DFT results

PBEsol run on AlVO4 in F-43m finished: shear modulus (Hill average) = 22.87 GPa, Young's modulus (Hill average) = 63.76 GPa, elastic constant C11 = 118.8 GPa, elastic constant C12 = 90.59 GPa
PET-MAD-S 1.6+D3(BJ) (machine-learned potential) run on MgAgGaSe3 in Cm, no. 8 finished: shear modulus (Hill average) = 16.86 GPa, Young's modulus (Hill average) = 45.72 GPa, Poisson's ratio (Hill average) = 0.356
PET-OMat-S (machine-learned potential) run on LaY3Co2In2 in Cm, no. 8 finished: shear modulus (Hill average) = 23.11 GPa, Young's modulus (Hill average) = 60.52 GPa, highest zone-centre vibration of the computed cell = 189.7 cm⁻¹, energy of mixing from La2CoIn and Y2CoIn in the Cmcm structure = 5.828 meV/atom, Poisson's ratio (Hill average) = 0.309, longitudinal speed of sound in a polycrystal = 3.647 km/s
PET-MAD-S 1.6 (machine-learned potential) run on HfTi3Al2 in P-3m1 finished: shear modulus (Hill average) = 65.51 GPa, Young's modulus (Hill average) = 165.3 GPa, elastic constant C11 = 206.7 GPa, elastic constant C12 = 86.29 GPa, elastic constant C13 = 57.81 GPa, elastic constant C33 = 223.6 GPa
PET-OMat-S (machine-learned potential) run on PtNi2Cu3Al6 in I4mm finished: shear modulus (Hill average) = 42.36 GPa, Young's modulus (Hill average) = 115.5 GPa, elastic constant C11 = 227.3 GPa, elastic constant C12 = 63.48 GPa, elastic constant C13 = 128.0 GPa, elastic constant C33 = 174.1 GPa
PBEsol run on Ta2VO6 in C2/m finished: shear modulus (Hill average) = 57.07 GPa, Young's modulus (Hill average) = 147.6 GPa, largest spin moment on one atom = 2.203 μB, Poisson's ratio (Hill average) = 0.293, longitudinal speed of sound in a polycrystal = 5.026 km/s, transverse speed of sound in a polycrystal = 2.720 km/s
PET-OMat-S (machine-learned potential) run on CoAuSn4 in P4/mmm finished: shear modulus (Hill average) = 18.41 GPa, Young's modulus (Hill average) = 50.67 GPa, elastic constant C11 = 93.66 GPa, elastic constant C12 = 63.98 GPa, elastic constant C13 = 48.94 GPa, elastic constant C33 = 102.7 GPa
EAM (force field) run on Ti8TaWCo6 in I4/mmm, no. 139 finished: shear modulus (Hill average) = 42.71 GPa, Young's modulus (Hill average) = 116.1 GPa, highest zone-centre vibration of the computed cell = 299.8 cm⁻¹, energy of mixing from Ti4WCo3 and Ti4TaCo3 in the P4/mmm structure = -3.321 meV/atom, Poisson's ratio (Hill average) = 0.359, longitudinal speed of sound in a polycrystal = 5.057 km/s